Calculated properties

[r²SCAN+rVV10] indium-doped wurtzite AlN (16.7% of cation sites), stress-free, one quasi-random Al40In8N48 cell: CN_eff(Al) = 4.0, mean Al bond length = 1.900 Å, CN_eff(In) = 4.0, mean In bond length = 2.115 Å, CN_eff(N) = 3.8, mean N bond length = 1.918 Å
[transition-state theory on ωB97M-V//r²SCAN+rVV10 with a CCSD(T) cluster correction] α-cristobalite SiO2(101) with single silanols (one OH per surface Si) at 4.9 per nm², reaction O-SiMe2(NMe2)* + H2O + H2O → O-SiMe2(OH)* + HNMe2 + H2O (co-reactant's ligand exchange; following O-H* + SiMe2(NMe2)2 → O-SiMe2(NMe2)* + HNMe2; the grafted Si is bonded to one O of the surface), 1.63 nm² cell (remark: r2SCAN+rVV10 missed its lab check on barriers): log10(k/s⁻¹) from the adsorbed state at 100 °C = 1.9, log10(k/s⁻¹) from the adsorbed state at 200 °C = 4.2, log10(k/s⁻¹) from the adsorbed state at 300 °C = 5.6, log10(k/s⁻¹) from the adsorbed state at 400 °C = 6.7
[HSE06-D3(BJ)//r²SCAN+rVV10] β-ZrF4 (-111) surface, reaction Zr* + 4 F* + Hacac(g) → Zr vacancy + ZrF3(acac)(g) + HF(g) at a top Zr atom (originally bonded to 6 F), 1.80 nm² cell (remark: r2SCAN+rVV10 missed its lab check on which materials etch): overall reaction energy per removed atom = 2.19 eV
[r²SCAN+rVV10] β-Si3N4(10-10) slab, initially unpassivated, carrying adsorbed chlorine at an areal density of 3.0 atoms/nm², 1.32 nm² cell (remark: a rebuilt layer, which a real surface needn't reach; from a provisional projection): average Cl–Si ICOHP of added Cl bonded to 1 Si = -7.85 eV, mean ICOBI per Cl–Si bond, added Cl with 1 Si neighbors = 0.89
[r²SCAN+rVV10] amorphous Al2O3 with 7.2×10¹⁴ OH/cm², reaction [C5H7O2]* + HfCl4 → Cl* + [C5H7O2]HfCl3* at a full inhibitor layer of acetylacetone (enol) (bound by Hacac + OH* → C5H7O2* + H2O; 3.6 per nm²), 1.11 nm² cell (remark: an unconfirmed saddle; one patch of a glass that a learned potential made; the slab has a lower form): interatomic distance between the reacting hafnium and oxygen atoms at the transition state = 2.31 Å, interatomic distance between the reacting chlorine and aluminum atoms at the transition state = 2.57 Å, interatomic distance between the reacting hafnium and chlorine atoms at the transition state = 2.50 Å, interatomic distance between the reacting oxygen and aluminum atoms at the transition state = 2.40 Å
[r²SCAN on r²SCAN+rVV10 geometries] clean (110) surface of RuAl, surface Ru atom (bonded to 6 Al and 4 Ru, and to N and Al of the adsorbate; 0.2 Å above the adsorbate-free surface's top heavy atom; one of 2 alike) beside intact adsorbed Al(NMe2)3, coverage 1.00 per nm²: initial-state Bader charge of Ru (no core hole) = -1.67 e, net Bader charge of the core-ionized ruthenium atom, core-hole charge included = -1.46 e
[rev-vdW-DF2] solid Sn(C10H22Se2)Cl4 (C10H22Se2 has SMILES CCCC[Se]CC[Se]CCCC), molecular crystal, space group C2/c, 2 formula units per primitive cell: Sn-Cl bond length (avg.) = 2.455 Å, Sn-Se bond length (avg.) = 2.779 Å, nearest Cl–H distance between neighboring molecules = 2.71 Å, nearest Cl–C distance between neighboring molecules = 3.47 Å, min. intermol. H-H dist. = 2.38 Å, nearest Sn–C distance between neighboring molecules = 4.33 Å
[LAK ΔSCF on r²SCAN geometries] amorphous In-Ga oxide (In:Ga = 3:1), O atom (neighbours Ga at 1.82 Å (which has 4 O), In at 2.05 Å (5 O), In at 2.22 Å (7 O); 2.52 Å from the defect) at an O vacancy holding two H (charge 0; as two H on metals; the missing O was bonded to 1 In and 2 Ga; nearest metals Ga at 1.8 Å, In at 2.2 Å, Ga at 2.5 Å, Ga at 2.9 Å and Ga at 3.5 Å) (remark: not checked against measurements; a learned potential made the glass): ΔEB(O 1s) with respect to the pristine-film O average = -0.22 eV
[LC-ωPBE-D3(BJ)/SMD//B3LYP-D4] reaction of Si(OSiH3)2F–OSiH3 (model compound for SiO2) with HF and the H3O⁺ ion that cleaves the Si–O linkage in water, 3 further explicit waters, etchant at 1 mol/L, its parts already together, associative path (remark: this method missed its lab check; in ωB97M-V/SMD it lies below a neighboring minimum, so is no barrier from that side): Gibbs energy ΔG of the Si–O bond-breaking transition state TS3 at 25 °C referenced to infinitely separated reactants = 54.5 kJ mol⁻¹
[ωB97M-V//ωB97X-D3(BJ)] gas-phase conversion of Co(CH2CHCH2)(CO)3 to Co(SiHCl2)(CO)3 via silylation by SiH2Cl2 with release of CH3CHCH2: Eckart tunneling correction factor for the highest transition state at 100 °C = 1.5, Eckart tunneling correction factor for the highest transition state at 200 °C = 1.3, Eckart tunneling correction factor for the highest transition state at 300 °C = 1.2, Eckart tunneling correction factor for the highest transition state at 400 °C = 1.1
[LDA on r²SCAN geometries] In1 N1 in P6_3mc, (10-10) inversion domain boundary with the IDB* structure, with 2×10²⁰ free holes per cm³ (remark: not checked against measurements): fault energy per unit area = 227 mJ/m²
[LAK on r²SCAN geometries] amorphous oxide with a metal composition of In:Ga:Zn = 1:3:2, Zn atom (bonded to 4 O at 1.92 to 2.06 Å), defect-free, quenched sample 4 (remark: such values missed their lab check; a learned potential made the glass): zinc-67 quadrupolar coupling C_Q = 11.0 MHz
[r²SCAN+rVV10] monoclinic ZrO2, space group P21/c, with Zn on 3.12% and W on 3.12% of cation sites, stress-free, one quasi-random Zr30ZnWO64 cell (remark: not checked against measurements): shortest edge length of the pseudo-cubic unit cell = 5.116 Å, intermediate pseudocubic lattice parameter = 5.219 Å, longest pseudocubic lattice parameter = 5.279 Å
[ωB97M-V//ωB97X-D3(BJ)] gaseous GaHPh, name: hydrido(phenyl)gallium (remark: not checked against measurements): IP_ad = 6.24 eV
[r²SCAN + a Boltzmann size-effect model] B32 LiAl, (111) top surface, current along [10-1], single crystal with fully diffuse surfaces (remark: not checked against measurements; its bulk resistivity comes from a calculation that missed its lab check): ρ_film (5 nm, 295 K) = 77.2 uOhm cm, ρ_film (10 nm, 295 K) = 59.4 uOhm cm, ρ_film (20 nm, 295 K) = 49.2 uOhm cm
[LAK + Landauer transport] C solute at the fcc Cu Σ7 (321)[-111] STGB, interstitial, 4.18 solute atoms per nm² (remark: the same calculation in r2SCAN missed its lab check on pure metals' clean boundaries; may not be converged): segregation-induced change in GB specific resistance = 0.404 fΩ m², resistance-area product = 0.566 fΩ m², electron reflection coefficient R (mean) = 39.2 %, specific Landauer conductance (per unit area) = 0.6927 ×10¹⁵ S/m²
[r²SCAN+rVV10] non-polar orthorhombic (Pbcn) Hf0.5Zr0.5O2 with Sc on 6.25% of the cation sites, compensating vacancies on 1.56% of the O sites and uncompensated vacancies on 1.56% of the O sites, stress-free, one quasi-random Hf15Zr15Sc2O62 cell (remark: an electronic state is unsure): mean atomic charge of Sc from Bader analysis = 2.12 e, mean atomic charge of Hf from Bader analysis = 2.65 e, mean atomic charge of Zr from Bader analysis = 2.69 e, mean atomic charge of O from Bader analysis = -1.36 e
[ωB97M-V/SMD//B3LYP-D4 with 12 explicit outer waters] aqueous [La(NH2OH)(H2O)7]³⁺, dodecahedral, singlet, ligand bound by 1 O on N, protonated at amine N; ligand, in any protonation state: hydroxylamine: net IAO charge on the outer-sphere waters = 0.63 e
[r²SCAN+rVV10] RP Sr3Ti2O7, (001) film clamped to the lattice of LaNiO3, space group Ccce, the ideal Ruddlesden-Popper cell's axes a ≤ b (remark: not checked against measurements): lattice parameter along the a axis = 3.806 Å, unit cell parameter b = 3.806 Å, lattice constant c = 20.652 Å, unit-cell volume per formula unit (V/Z) = 149.55 Å3, average bond angle at anions shared by neighboring octahedra = 172.9 °
[r²SCAN] 3C-SiC, boron at the carbon position, charge -1: B displacement from the ideal lattice site = 0.00 Å
[rev-vdW-DF2] Al(C2H5)3* + CuI* → Al(C2H5)3I* + Cu* on θ-CuAl2(001) (Al termination) (remark: this method puts whole depositions too far uphill; the surface itself rearranges): ΔEr (each adsorbed species calculated separately) = 0.36 eV
[rev-vdW-DF2] adsorbed MoOCl3 on Mo(110) (remark: some starts fell apart, so it may be short-lived): minimum Mo-Mo bond length between adsorbate and surface = 2.43 Å, nearest-neighbour Cl_ads–Mo_surf distance = 2.62 Å, nearest-neighbour O_ads–Mo_surf distance = 2.10 Å, largest Mo-Cl bond length inside the adsorbate = 2.58 Å, d(Mo–O) in the adsorbate = 2.16 Å
[r²SCAN+rVV10] OSG network (SiCOH) of composition Si27C18O45H54 with 1.5 silicon atoms per CH3 group, reaction Si-CH3 + HF → Si-F + CH4 of one molecule with one Si-CH3 bond, at one 1.83 Å bond picked for a low transition state, with the attacked Si bonded to 3 O and 1 C, and the leaving C to 3 H and 1 Si at angles of 109°, 110° and 113° to the bond, at the transition state (remark: the glass is a bond-switching model): partial charge of the attacked silicon from Bader analysis = 3.20 e, AIM charge on the departing carbon atom = -0.73 e, Bader charge of the fluorine from the molecule = -0.80 e, Bader charge q(H) of the transferred atom = 0.45 e
[r²SCAN] Ga1 In1 O4 Zn1 in P2/m, tungsten at the indium position, with its cations ordered, on the In site with 6 O neighbours at a mean 2.19 Å, net spin 0 μB at charge +3 and 1 μB at charge +2 (remark: such barriers missed their lab check, and real ones can be far lower): classical hole-capture energy barrier from the crossing of the configuration-coordinate curves, initial charge +2 = 0.05 eV